Computed values

We ran PBEsol ΔSCF on r2SCAN+rVV10 geometries on a surface Ni atom (bonded to 6 Al and 4 Ni, and to Cl of the adsorbate; 0.2 Å below the adsorbate-free surface's top heavy atom; one of 2 alike) beside reacted Cl2 (split into 2 × Cl (on Al and Ni)) on bare NiAl(110) (coverage 1.08 per nm²) (remark: its lab check passed, but had no case like this; other products may be lower) and found that its Fermi-referenced Ni 2p3/2 XPS binding energy calibrated to a single measured peak is 852.48 eV and its Ni 2p3/2 core-level shift with respect to the substrate line is -0.39 eV.
When a surface Ni atom (bonded to 6 Si, and to Zn of the adsorbate; 1.3 Å below the adsorbate-free surface's top heavy atom) beside reacted ZnMe2 (split into CH3Zn (on Ni and Si) and CH3 (on Si)) on bare NiSi(010), in the setting Pnma, whose b is the shortest axis (coverage 0.89 per nm²) is calculated with PBEsol ΔSCF on r2SCAN+rVV10 geometries (remark: its lab check passed, but had no case like this; the thin slab distorts; the surface is metastable, as it has a lower form; its calibration, in a metal, may not carry over; other products may be lower), the Fermi-referenced Ni 2p3/2 XPS binding energy calibrated to a single measured peak is 853.24 eV.